Simulation summary

With optB88-vdW, we obtain for HfZrS₂Te₂ (Pm) (remark: doubtful: it includes the strain energy of another functional's geometry) a formation energy per atom of -1.35 eV/atom.
With HSE06, we obtain for a Se-on-S substitution in a sheet of SnS₂ (substitution level 1/24) an ionization potential of 7.27 eV.
With PET-OMat-S (machine-learned potential), we obtain for a (112̄0)-oriented Hf₂CN surface (R3̄m) (d_slab = 8.0 Å) a γ_surf of 2.93 J m⁻².
With PBE+D3(BJ), we obtain for a 2D slab of ordered Hf₀.₅Zr₀.₅S₂ (P2/m) (1-layer-thick film) a cleavage energy Ecl of 0.40 J m⁻².